Simulation summary

Crystal  Space group  Case  Functional  Result
hexagonal Mg<sub>2</sub>Cu<sub>3</sub>Ge  P6<sub>3</sub>/mmc, no. 194  Fe<sub>Cu</sub>, 1 of 18 replaced  r²SCAN  lattice constant a 5.026 Å; c 7.973 Å; mean dopant–neighbour distance over the 12 closest atoms 2.702 Å; ΔV/V (per-atom volumes) 0.366 %
monoclinic Ba<sub>2</sub>SrNBi  P2/m, no. 10  -  GGA-PBEsol  lattice constant a 5.218 Å; lattice parameter b 5.463 Å; c 5.461 Å
tetragonal Ca<sub>2</sub>ZrPd<sub>9</sub>  P4/mmm, no. 123  -  r²SCAN  lattice constant a 4.058 Å; c 12.20 Å
tetragonal CaY<sub>4</sub>Rh<sub>5</sub>  P4/mmm, no. 123  -  r²SCAN  lattice constant a 3.423 Å; c 16.99 Å; density ρ 7.592 g/cc; average nearest-neighbor distance ⟨d<sub>NN</sub>⟩ 2.925 Å; shortest interatomic distance 2.876 Å
SrAgCu  I-4m2  Pd substituting for Cu, 1 in 10  r²SCAN  lattice constant a 4.341 Å; c 15.77 Å; mean dopant–neighbour distance over the 3 closest atoms 2.611 Å; ΔV/V (per-atom volumes) 0.420 %
orthorhombic SnSi<sub>3</sub>CGe<sub>3</sub>  Pmm2, no. 25  P<sub>C</sub>, 1 of 4 replaced  r²SCAN  lattice constant a 3.870 Å; lattice parameter b 7.744 Å; c 5.330 Å; mean dopant–neighbour distance over the 4 closest atoms 2.394 Å; ΔV/V (per-atom volumes) 3.025 %
tetragonal NbWMo<sub>6</sub>  P4/mmm, no. 123  Bi<sub>W</sub>, 1 of 4 replaced  GGA-PBEsol  lattice constant a 4.474 Å; c 6.320 Å; mean dopant–neighbour distance over the 8 closest atoms 2.822 Å; ΔV/V (per-atom volumes) 1.390 %
trigonal Sr<sub>3</sub>Fe<sub>2</sub>CoO<sub>9</sub>  P-3m1, no. 164  Ta<sub>Sr</sub> (site 1 of 2), 1 of 9 replaced  r²SCAN  lattice constant a 5.353 Å; c 6.545 Å; mean dopant–neighbour distance over the 12 closest atoms 2.429 Å; ΔV/V (per-atom volumes) -2.090 %
CoK5SeO2  P4/mmm  substitutional antimony on the selenium site (Sb_Se), 1 in 4  r²SCAN  lattice constant a 5.355 Å; c 8.802 Å; mean dopant–neighbour distance over the 12 closest atoms 3.612 Å; ΔV/V (per-atom volumes) 3.109 %
cubic BaCa<sub>3</sub>Pd  Pm-3m, no. 221  Ni<sub>Pd</sub>, 1 of 8 replaced  r²SCAN  lattice constant a 5.785 Å; mean dopant–neighbour distance over the 6 closest atoms 2.847 Å; ΔV/V (per-atom volumes) -0.583 %
η-Ti<sub>4</sub>Ni<sub>2</sub>O  -  S<sub>O</sub>, 1 of 4 replaced  r²SCAN  lattice constant a 11.42 Å; mean dopant–neighbour distance over the 6 closest atoms 2.280 Å; ΔV/V (per-atom volumes) 3.748 %
tetragonal Ag<sub>2</sub>ZnSiTe<sub>4</sub>  I-42m, no. 121  Ge<sub>Si</sub>, 1 of 5 replaced  r²SCAN  lattice constant a 6.095 Å; c 12.96 Å; mean dopant–neighbour distance over the 4 closest atoms 2.631 Å; ΔV/V (per-atom volumes) 0.454 %
tetragonal BaZrO<sub>3</sub>  I4/mcm, no. 140  Sr<sub>Zr</sub>, 1 of 8 replaced  GGA-PBEsol  lattice constant a 5.937 Å; c 8.520 Å; mean dopant–neighbour distance over the 6 closest atoms 2.316 Å; ΔV/V (per-atom volumes) 3.047 %
trigonal In<sub>7</sub>GaP<sub>6</sub>As<sub>2</sub>  P3m1, no. 156  Sn<sub>In</sub> (site 7 of 7), 1 of 21 replaced  r²SCAN  lattice constant a 4.178 Å; c 27.36 Å; mean dopant–neighbour distance over the 4 closest atoms 2.573 Å; ΔV/V (per-atom volumes) 0.492 %
rhombohedral Ca<sub>2</sub>Pd<sub>6</sub>Si  R-3m, no. 166  Ge<sub>Si</sub>, 1 of 4 replaced  r²SCAN  lattice constant a 5.786 Å; c 16.38 Å; mean dopant–neighbour distance over the 6 closest atoms 2.408 Å; ΔV/V (per-atom volumes) 0.665 %
triclinic Mg<sub>2</sub>Cd<sub>2</sub>HgS<sub>5</sub>  P1, no. 1  Cu<sub>Mg</sub> (site 2 of 2), 1 of 6 replaced  r²SCAN  lattice constant a 4.109 Å; lattice parameter b 5.672 Å; c 10.87 Å; mean dopant–neighbour distance over the 4 closest atoms 2.311 Å; ΔV/V (per-atom volumes) -1.610 %